Task: estimate the PBE0-D3(BJ)/SMD//B3LYP-D4 result for the aqueous cleavage of the Sc-N bond of ScF2(H2O)-NHSc(OH)2(H2O) (a cluster model of ScN) by F⁻ (3 further explicit waters, etchant at 1 mol/L, a path on which the metal first binds the new group) (remark: this method missed its lab check; the change with temperature is unreliable; the metal has fewer neighbors than in many solids, so may react far more easily than its film; the metal may hold too few waters; ωB97M-V's barriers on metals are below measured ones; forms with a further bridge, which can be much lower, were left out).
Answer: log10(k_Eyring/s⁻¹) per bond at 80 °C with 1 mol/L etchant 5.2

Task: estimate the GGA-PBEsol result for monoclinic (P21/c) HfO2 with Sr on 6.25% of the cation sites and Nb on 12.5% of the cation sites (stress-free, one quasi-random Hf26Nb4Sr2O64 cell) (remark: not checked against measurements).
Answer: theoretical electronic band gap (counting any defect levels) 2.99 eV

Q: What does RPBE on rescaled r2SCAN geometries give for chlorine trapped by the titanium vacancy in tetragonal intermetallic TiAl (space group No. 123) (Cl coordination: 4 Ti + 4 Al, one Al shifted from Al site to Ti site, includes vacancy creation, reference states: gaseous Cl₂ for Cl, pure element for removed Ti) (remark: not checked against measurements; run without spin, though r2SCAN would give the crystal moments)?
A: The solution energy without ZPE correction is 1.68 eV and the energy of solution corrected for zero-point vibrations using r2SCAN frequencies is 1.70 eV.

Q: What does r²SCAN give for the Hf_Ge–Hᵢ pair in alpha-quartz GeO₂ (space group No. 152) (charge state +1) (remark: such values missed their lab check)?
A: The O 1s binding energy shift relative to defect-free bulk in the initial-state approximation (single atom 3.0 Å from the defect centre) is 0.66 eV, the O 1s binding energy shift relative to defect-free bulk in the initial-state approximation (single atom 3.2 Å from the defect centre) is 1.07 eV, the O 1s binding energy shift relative to defect-free bulk in the initial-state approximation (single atom 3.4 Å from the defect centre) is 0.90 eV, the Ge 2p binding energy shift relative to defect-free bulk in the initial-state approximation (single atom 3.5 Å from the defect centre) is 0.74 eV, the O 1s binding energy shift relative to defect-free bulk in the initial-state approximation (single atom 3.6 Å from the defect centre) is 0.79 eV and the Ge 2p binding energy shift relative to defect-free bulk in the initial-state approximation (single atom 3.7 Å from the defect centre) is 0.74 eV.

Q: What does RPBE//rev-vdW-DF2 give for the reaction SiI3N(C(CH3)(NCH3))(CH3)* → SiI2N(C(CH3)(NCH3))(CH3)* + I* on Co/Si-terminated CoSi2(110) (remark: not checked against measurements; a lower, chelated state may have been missed)?
A: The energy change of the surface reaction, each species adsorbed on its own is -2.36 eV.

Q: What does r²SCAN give for aluminum and tungsten co-doped Hf₀.₅Zr₀.₅O₂, monoclinic P21/c polymorph, 6.25% and 3.12% of cation sites respectively (σ = 0, single SQS configuration, Zr₁₅Hf₁₄Al₂WO₆₄) (remark: not checked against measurements)?
A: The energy referenced to the polar Pca21 structure is -47.1 meV per formula unit.

Task: estimate the r2SCAN with semicore states result for an O atom (bonded to 4 In and 1 Zn at 2.17 to 2.51 Å) in amorphous In-Ga-Zn-O (In:Ga:Zn = 5:1:3) (no defects, quench #5) (remark: such values missed their lab check; a learned potential made the glass; the sign means little, as η is near 1).
Answer: ¹⁷O NMR quadrupolar coupling parameter C_Q -1.57 MHz

Task: estimate the r²SCAN result for N on Te's site at the Te core of the 30° Shockley partial in CdTe (space group F-43m) (Burgers vector 1/6⟨112⟩, line along ⟨110⟩, glide plane (111), lowest core structure found, one defect per 18.5 Å of line).
Answer: nearest-neighbour distance of N in the bulk, charge state -1 2.19 Å and Lowdin charge of N, bulk defect in charge state -1 -1.52 e

Task: estimate the r2SCAN with HSE06 band edges result for B_Se in cubic MgZn₇Se₈ (magnesium zinc selenide) (space group No. 216) (ordered alloy, 16e Wyckoff site, 4-fold Zn coordination, average bond length 2.47 Å).
Answer: ZPL of the conduction-band-to-defect transition (initial charge state 0) 1.36 eV, structural relaxation energy after a defect of charge 0 captures an electron 1.12 eV, mean phonon energy ħω for electron capture at q = 0 14 meV, Huang–Rhys factor S (lower bound, electron capture, q = 0) 79.0 and classical ΔE_b for nonradiative electron capture at charge 0 0.01 eV

Q: What does HSE06-D3(BJ)//r2SCAN+rVV10 give for the reaction O-H* + Nb(OEt)5 → O-Nb(OEt)4* + EtOH (first ligand exchange) on hydroxylated α-Al2O3(0001), with 15.3 bridging OH per nm² (1.37 nm² cell) (remark: not checked against measurements)?
A: The binding energy of the reactant to the surface (negative if bound) is -2.08 eV, the reaction energy from separated reactants to separated products is -0.68 eV, the reaction energy from separated reactants to separated products at the most favorable site found is -1.39 eV, the energy change on going from infinitely separated reactants to surface-bound products, before any desorb is -2.10 eV and the energy of desorption of the volatile reaction product is 1.42 eV.

Q: What does HSE06 ΔSCF on r2SCAN+rVV10 geometries give for a C atom (in C4H12NO3Si; bonded to 3 H and Si) of the adsorbed product of the step O-SiMe2(NMe2)* + O3 → O-SiMe(NMe2)(OOOMe)* (earlier: SiMe2(NMe2)2 binds at O-H and loses NMe2 as HNMe2) on silanol-terminated SiO₂ (α-cristobalite, (101) face) with 4.9 single ≡Si–OH sites per nm² (adsorption density 0.61 nm⁻²) (remark: not checked against measurements; the product may have lower forms)?
A: The C 1s core-electron binding energy shift (ΔCEBE) from C with 3 H and one Si as bonded neighbors in an isolated Me2Si(NMe2)2 molecule is 0.29 eV.

Task: estimate the RPBE//r2SCAN+rVV10 result for the removal of one surface atom as SiH3(g) on 29.8 H/nm² adsorbed on the initially bare 4H-SiC (112̄0) surface (1.07 nm² surface cell) (remark: not checked against measurements; a rebuilt layer, which a real surface needn't reach; an upper bound).
Answer: ΔE_removal at the most favorable site found, with any ligands drawn from the surface 3.38 eV